NaVF6 (Fm-3m, cubic), element: K by r2SCAN+U -> mean voltage of filling it with K 4.68 V